Simulation summary

β′-MoO$_3$ by PBEsol => lowest optical phonon at the zone centre (negative if imaginary) -25.57 cm⁻¹
Zn$_5$S$_4$Se (R3m) by MACE-MPA-0 (machine-learned potential) (remark: without LO-TO splitting) => top optical phonon 312 cm⁻¹
SnGe$_4$SSe$_4$ (R3m), -2% uniaxial deformation along [0001] by SevenNet-l3i5 (machine-learned potential) (remark: without LO-TO splitting) => top optical phonon 252 cm⁻¹
GeAlSbSe (P3m1) by r2SCAN+rVV10 (remark: doubtful) => mean electron mass 0.15 electron masses
CsCl-type IrAl, -0.75% uniaxial deformation along [001] by PET-OMat-S (machine-learned potential) (remark: without LO-TO splitting) => top optical phonon 281 cm⁻¹
rock-salt GaTe (Fm$\bar{3}$m), -2% uniaxial deformation along [111] by HISS+SOC => calculated band gap 0.00 eV [expt.: unstrained GaTe (C2/m): band gap = 1.8 eV (0 K)]
YInSTe (R3m) by PBEsol => volume 28.6 Å³ per atom
AlGa$_3$N$_3$P (Cm) by r2SCAN (remark: doubtful: the gap is so narrow that the bands may be crossed or inverted) => calculated band gap 0.02 eV